Compound & Space group & Case & Theory & Result \\
\hline
Sn$_2$Si$_3$Ge$_5$ & I-4m2 & +2.4% (001) biaxial strain, out-of-plane dimension fixed & GGA-PBEsol & average distance from each atom to its closest neighbor 2.504 Å; shortest Si–neighbor distance in the first coordination shell 2.470 Å; longest Si–neighbour distance in the first coordination sphere 2.479 Å \\
CdTiN$_2$ & R-3m & +1.6% (0001) biaxial strain, out-of-plane dimension fixed & GGA-PBEsol & average distance from each atom to its closest neighbor 2.189 Å; shortest N–neighbor distance in the first coordination shell 2.109 Å; longest N–neighbour distance in the first coordination sphere 2.109 Å \\
SrPbPI & Pmm2 & on the lattice of SrPbAsI & PBE+D3(BJ) & average distance from each atom to its closest neighbor 2.911 Å; mean distance d$_{avg}$ of the 4 nearest atoms from the P site 2.849 Å \\
SnCuO2 & - & sheet, +1.6% uniaxial strain along a shortest lattice vector, other dimensions held & GGA-PBEsol & average distance from each atom to its closest neighbor 2.008 Å; thickness d from the bottommost to the topmost atom 1.494 Å; shortest O–neighbor distance in the first coordination shell 1.926 Å; longest O–neighbour distance in the first coordination sphere 1.951 Å \\
trichromium silicide & Pm-3n & +2.25% [110]/[001] shear strain & GGA-PBEsol & average distance from each atom to its closest neighbor 2.294 Å; shortest Si–neighbor distance in the first coordination shell 2.481 Å; longest Si–neighbour distance in the first coordination sphere 2.510 Å \\
WMoS$_4$ & - & two-dimensional (2D) nanosheet, strained +0.75% along both in-plane axes & GGA-PBE & average distance from each atom to its closest neighbor 2.419 Å; thickness d from the bottommost to the topmost atom 3.118 Å; shortest W–neighbor distance in the first coordination shell 2.415 Å; longest W–neighbour distance in the first coordination sphere 2.423 Å \\
Fe$_3$Co$_2$ & Fmmm & +2% (100) biaxial strain, out-of-plane dimension fixed & GGA-PBEsol & average distance from each atom to its closest neighbor 2.438 Å; shortest Fe–neighbor distance in the first coordination shell 2.435 Å; longest Fe–neighbour distance in the first coordination sphere 2.468 Å \\
Sc2TeSe & P3m1 & +1.6% biaxial strain in the (0001) plane, other dimensions held & PBE+D3(BJ) & average distance from each atom to its closest neighbor 2.787 Å; shortest Se–neighbor distance in the first coordination shell 2.621 Å; longest Se–neighbour distance in the first coordination sphere 2.845 Å \\
body-centered cubic gallium & Im-3m & - & GGA-PBE & average distance from each atom to its closest neighbor 2.923 Å; lattice constant a 3.375 Å; shortest interatomic distance involving Ga 2.923 Å \\
Ni$_5$Zn$_2$Al$_3$ & P4/mmm & +2% (100) biaxial strain, out-of-plane dimension fixed & GGA-PBE & average distance from each atom to its closest neighbor 2.524 Å; shortest Zn–neighbor distance in the first coordination shell 2.550 Å; longest Zn–neighbour distance in the first coordination sphere 3.046 Å \\
smithsonite (ZnCO3) & R-3c & +1.6% biaxial strain in the (0001) plane, other dimensions held & r²SCAN & average distance from each atom to its closest neighbor 1.459 Å; shortest C–neighbor distance in the first coordination shell 1.289 Å; longest C–neighbour distance in the first coordination sphere 1.289 Å \\
cadmium iodide & - & two-dimensional (2D) nanosheet, strained -1% along both in-plane axes & r²SCAN & average distance from each atom to its closest neighbor 3.004 Å; thickness d from the bottommost to the topmost atom 3.474 Å; shortest I–neighbor distance in the first coordination shell 3.004 Å; longest I–neighbour distance in the first coordination sphere 3.004 Å \\